{"compound": "intermetallic ScPd2Pb", "space_group": "Fm-3m", "system": "neutral scandium-on-palladium antisite defect (Sc_Pd), 32-atom cell, μ_i = μ_i(pure element)", "method": "PET-MAD-S 1.6 (machine-learned potential)", "formation enthalpy [eV]": 0.9}